First-principles data

monoclinic HfO2, phosphorus on the oxygen site (PO), charge 0, spin 1/2, on the O site with 3 Hf at a mean 2.08 Å, about C1 symmetry, nucleus: O with 3 Hf at 2.06 to 2.17 Å, 2.59 Å from the atom with the most spin | DFT-HSE06 (remark: this charge is never the stable one; the sign means little, as η is near 1) | ¹⁷O NQCC: 1.31 MHz | asymmetry parameter of the electric-field-gradient (EFG) tensor: 1
quartz (SiO2) in No. 154, carbon–magnesium defect pair (CO–MgSi), charge -1, spin 1/2, about C1 symmetry, nucleus: O with 2 Si at 1.60 to 1.65 Å, 2.83 Å from the atom with the most spin | r2SCAN on HSE06 geometries | ¹⁷O NQCC: -5.69 MHz | Voronoi atomic spin population ρ: 0.008 electrons
alpha-Al2O3 in No. 167, antimony on the aluminum site (SbAl), charge -3, spin 1/2, about C1 symmetry, nucleus: O with 3 Al at 1.80 to 1.86 Å and 1 Sb at 2.12 Å, 2.12 Å from the atom with the most spin | r2SCAN on HSE06 geometries (remark: this charge is never the stable one) | ¹⁷O NQCC: -1.75 MHz | Voronoi atomic spin population ρ: 0.079 electrons
HfSiO4 in No. 141, nitrogen on the oxygen site (NO), charge 0, spin 1/2, about Cs symmetry, nucleus: O with 1 Si at 1.62 Å and 2 Hf at 2.11 to 2.26 Å, 2.81 Å from the atom with the most spin, mean of 2 alike | DFT-HSE06 (remark: the sign means little, as η is near 1) | ¹⁷O NQCC: 2.71 MHz | asymmetry parameter of the electric-field-gradient (EFG) tensor: 0.99